## bare monoclinic ZrO2(-111), surface Zr atom (bonded to 6 O, and to N of the adsorbate; 1.3 Å below the adsorbate-free surface's top heavy atom) beside intact adsorbed pyridine, coverage 0.75 per nm²
HSE06 ΔSCF on r2SCAN+rVV10 geometries results
remark: its lab check passed, but had no case like this; its calibration, in a metal, may not carry over; less sure for a transition metal in a compound
Zr 3d5/2 core-level binding energy (CLBE, from the surface's pre-adsorption vacuum level, aligned to one measured peak): 186.76 eV